Calculated properties

r2SCAN+rVV10 gives LaScC in Pmmn a states at Fermi level of 0.71 per eV per atom and an unenhanced Sommerfeld coefficient of 5.04 mJ/(mol K²).

r2SCAN with HSE06 band edges gives W on the Ta site (W_Ta) in γ-Ba4Ta2O9 in P6_3/m, No. 176 (remark: further charges may be stable) an emission width at 300 K (hole capture at charge 0) of 0.68 eV.

DFT-r2SCAN predicts that ZrTiNb in I2_12_12_1, No. 24 has a net magnetic moment of 0.00 μB/atom.

r2SCAN with HSE06 band edges gives Si on the Hf site (Si_Hf) in HfSnSi2O7 in C2, No. 5 (in the growth that favours it most) a formation energy with Fermi level in mid gap of 2.53 eV.

G0W0 and the Wannier-Mott model, for the lowest exciton, which may be dark or indirect predicts that AgAsSe2 in R-3m, No. 166 (on the r2SCAN structure) (remark: estimated for the indirect exciton, with the direct one at 1.10 eV, and with the binding by the Wannier–Mott model) has a calculated optical gap of 0.37 eV. When AgAsSe2 (rocksalt (B1), Fm-3m) is measured, the band gap is 0.9 eV.

r2SCAN+rVV10 gives the 197Au nuclear gamma resonance (NGR) spectrum of AuPCl4 in P2_1/c, No. 14 a quadrupole splitting (Au) of -5.35 mm/s, a field gradient Vzz (Au) of -49.4 ×10²¹ V/m² and a field gradient's asymmetry (Au) of 0.36.

r2SCAN+rVV10 with HSE06 band edges gives Co(0001) bonded to AlPO4(10−12) an electron barrier of 3.22 eV.

r2SCAN+rVV10 gives Li2HgCl4 in P-42m, No. 111 a quadrupole coupling size (Hg) of 24.1 MHz and a highest NQR line (Hg) of 12.0 MHz.

r2SCAN + spin-orbit coupling gives BaSr2Fe2O6 in I4/mmm, No. 139 an orbital moments (spins along c, Fe) of 0.017 μB and an orbital moments (spins along [1 −1 0], Fe) of 0.019 μB.

DFT-r2SCAN gives V2AuAl in P4/mmm, No. 123 a field gradient Vzz (Au) of -30.9 ×10²¹ V/m² and a field gradient's asymmetry (Au) of 0.00.

r2SCAN+rVV10 predicts that Pt(001) on SiO2(001) (α-cristobalite structure) (remark: this method failed a lab check: a work of adhesion's change between two substrates) has a work of separation of 0.51 J/m², a work of adhesion (at most twice the metal's surface energy) of 0.51 J/m² and a contact angle of 143 degrees.

HSE06 with a spin-orbit shift predicts that a TeO2/BiOI van der Waals heterostructure has a calculated lower sheet's gap of 1.938 eV and a calculated upper sheet's gap of 3.665 eV.

r2SCAN + spin-orbit coupling gives conduction-band electrons in Bi4GeTe7 in P-3m1, No. 164 (remark: The undoped crystal's own electrons and holes change the coefficient by 10 μV/K or more up to 10¹⁹ per cm³ at 300 K, up to 10¹⁹ at 600 K and up to 10²⁰ at 900 K, and the second set's often at heavier doping and lower temperature too. Those values, of which some even have their sign reversed, hang on the gap, and on giving electrons and holes the same relaxation time. r2SCAN can close a real gap. HSE06 gives these bands a gap of 0.01 eV) a highest power factor over relaxation time (with a coefficient of at least 100 microvolt per K, 300 K) of 2.9 ×10¹⁰ W/(m K² s), a highest power factor over relaxation time (with a coefficient of at least 100 microvolt per K, 600 K) of 7.2 ×10¹⁰ W/(m K² s) and a highest power factor over relaxation time (with a coefficient of at least 100 microvolt per K, 900 K) of 14 ×10¹⁰ W/(m K² s).

DFT-r2SCAN gives Hg2TcF5 in C2/m, No. 12 a mean field temperature of 147 K and a Curie Weiss temperature of 146 K.

DFT-r2SCAN gives the 193Ir nuclear gamma resonance (NGR) spectrum of Rh4IrPt4 in I4/mmm, No. 139 a quadrupole splitting (Ir) of 0.12 mm/s, a field gradient Vzz (Ir) of 0.75 ×10²¹ V/m² and a field gradient's asymmetry (Ir) of 0.00.

r2SCAN + spin-orbit coupling gives TaV5S2 in Immm a magnetic anisotropy constant of 0.039 MJ/m³ and a magnetic anisotropy energy of 0.0067 meV per magnetic atom.

HSEsol predicts that spinel zinc ferrite in Fd-3m, No. 227 (remark: in its own antiferromagnetic order) has a net magnetic moment of 0.00 μB/atom.

r2SCAN + spin-orbit coupling predicts that holes in Sr3Ga2O6 in I4/mmm has a highest power factor over relaxation time (with a coefficient of at least 100 microvolt per K, 300 K) of 6.0 ×10¹⁰ W/(m K² s).

DFT-r2SCAN gives Y2Mo4O15 in P2_1/c, No. 14 (at 300 K) a four phonon percent of heat carrying phonons scattering of 9 and a tunnelling percent of conductivity of 30.

DFT-r2SCAN predicts that AuVS2 in P6_3/mmc, No. 194 has a field gradient Vzz (Au) of -39.1 ×10²¹ V/m², a field gradient's asymmetry (Au) of 0.01, a quadrupole coupling size (Au) of 518 MHz and a highest NQR line (Au) of 259 MHz.

DFT-r2SCAN predicts that Co-Y-B metallic glass (22 at.% Y and 10 at.% B, balance Co) (remark: a learned potential made the glass; the density missed its lab check) has a mean coordination by solid-angle shells of 11.540 and a mean bond length by solid-angle shells of 2.69 Å.

DFT-r2SCAN predicts that Ta2VRu in Fm-3m, No. 225 has a spin wave stiffness of 1170 meV Å² and an exchange stiffness of 6.3 pJ/m.

r2SCAN+rVV10 shifted to the HSE06 gap gives Au2SnF8 in P-1, No. 2 a Abbe number of 11.

r2SCAN+rVV10 gives the 197Au nuclear gamma resonance (NGR) spectrum of AgAuBr2 in C2/m, No. 12 a quadrupole splitting (Au) of -3.70 mm/s, a field gradient Vzz (Au) of -34.6 ×10²¹ V/m² and a field gradient's asymmetry (Au) of 0.22.

r2SCAN+rVV10 gives RbHgRuBr6 in P312, No. 149 a mean Bader basin volume (Rb) of 29.1 Å³, a mean Bader basin volume (Hg) of 21.8 Å³, a mean Bader basin volume (Ru) of 14.6 Å³ and a mean Bader basin volume (Br) of 36.7 Å³.

GW (G0W0 from HSE06) gives Cu2HgGeSe2S2 in Fmm2 a calculated least direct gap of 1.05 eV, a calculated band gap with spin-orbit coupling of 1.02 eV and a calculated least direct gap with spin-orbit coupling of 1.04 eV.

r2SCAN shifted to the HSE06 gap gives V3Sb(PO4)6 in P1 a refractive index at 589 nm of 1.26 and a direct absorption at 589 nm of 28 per μm.

r2SCAN + spin-orbit coupling predicts that BaSn2O3 in C2/c has a undoped Seebeck coefficient (600 K) of -103 μV/K.

DFT-HSE06 predicts that KHgCdF6 in P312, No. 149 has a sizes of the largest moments within atomic spheres (Hg) of 0.33 μB and a sizes of the largest moments within atomic spheres (F) of 0.18 μB.

r2SCAN+U gives a random solid solution of LaSc0.125Ti0.875O3 in Pnma, No. 62 a net spin moment of 0.00 μB/atom.

r2SCAN + spin-orbit coupling gives Fe2Ni5Rh in Pbam, No. 55 a magnetic anisotropy constant of 0.18 MJ/m³, a magnetic anisotropy energy of 0.015 meV per magnetic atom, a magnetic anisotropy field of 0.34 T, a magnetic hardness parameter of 0.35 and a bound on the energy product of 274 kJ/m³.

DFT-r2SCAN gives LaZrIr2Al in I-4m2, No. 119 a field gradient Vzz (Ir) of -27.5 ×10²¹ V/m², a field gradient's asymmetry (Ir) of 0.93, a quadrupole coupling size (Ir) of 542 MHz and a highest NQR line (Ir) of 307 MHz.